Calculated properties

Task: estimate the HSE06 hybrid DFT result for a random alloy of CaMn0.5Ti0.5O3 in Pnma.
Answer: computed E<sub>gap</sub> 2.82 eV

Task: estimate the r2SCAN meta-GGA result for the (010) surface of ScPdGa2 in Cmcm (ending in Sc over 2 Ga).
Answer: workfunction 3.76 eV

Task: estimate the r2SCAN with HSE06 band edges result for the Dy self-interstitial in scheelite-type DyNbO<sub>4</sub>.
Answer: zero-phonon line (ZPL) for hole capture at q = +2 3.36 eV, relaxation energy for hole capture in charge state +2 0.91 eV, average phonon energy for hole capture in charge state +2 65 meV, lower bound on the Huang–Rhys factor S for hole capture in charge state +2 14.0, crossing-point barrier for nonradiative multiphonon hole capture by the center in charge state +2 1.65 eV and photoluminescence peak energy for radiative recombination of a valence-band hole with the defect in charge state +2 2.45 eV

Q: What does r2SCAN+rVV10 give for a configurationally random alloy of Bi<sub>0.75</sub>Sb<sub>1.25</sub>S<sub>3</sub> in Pnma, #62?
A: The enthalpy of formation is -0.37 eV/atom.

Q: What does r2SCAN with HSE06 band edges give for Li on Zn's site in Y2ZnS4 in Pnma (remark: further charges may be stable)?
A: The FWHM at room temperature of the luminescence from electron capture by a centre of charge 0 is 0.43 eV.

Q: What does r2SCAN with HSE06 band edges give for F on O's site in forsterite (Mg2SiO4) in Pnma (site 8d at 0.16 0.53 0.28)?
A: The charge-state transition level (−1/+1) referenced to the VBM is 5.36 eV and the charge-state transition level (−1/+1) under the CBM is 1.33 eV.

Task: estimate the r2SCAN meta-GGA result for Zr<sub>8</sub>O<sub>3</sub>N in C2/m, #12.
Answer: nearest-neighbour Zr–N distance 2.28 Å and nearest-neighbour Zr–O distance 2.31 Å

Task: estimate the HSE06 hybrid DFT result for a substitutional Cl impurity at the O site in MgSn<sub>2</sub>O<sub>5</sub> in Cmcm, #63 (site (0, 0.05, 0.12), multiplicity 8, Wyckoff letter f) (remark: further charges may be stable).
Answer: charge-state transition level (0/+1) referenced to the VBM 3.55 eV and charge-state transition level (0/+1) under the CBM 0.05 eV

Q: What does HSE06 hybrid DFT give for the (10-11) surface of huntite-type LaFe<sub>3</sub>(BO<sub>3</sub>)<sub>4</sub> (O-terminated, with O and Fe beneath, from the bulk band edges)?
A: The electron affinity χ is 4.39 eV.

Task: estimate the r2SCAN meta-GGA result for the (110) surface of LaIr4B4 in P42/n (ending in half a plane of La over B).
Answer: outward displacement of the outermost La atoms relative to the slab centre -0.21 Å

Experimentally, SrBi2Ta2O9 (Cmc21) has an electron affinity of 3.4 eV (film, XPS).
Q: What does HSE06 hybrid DFT give for the (001) surface of SrBi<sub>2</sub>Ta<sub>2</sub>O<sub>9</sub> in I4/mmm, #139 (SrO-terminated, with 2 O beneath, from the bulk band edges)?
A: The electron affinity χ is 1.24 eV.

Task: estimate the r2SCAN with HSE06 band edges result for Ca vacancy in CaAs2O6 in P-31m (in the growth that favours it most).
Answer: E<sub>form</sub> (E<sub>F</sub> at midgap) 2.10 eV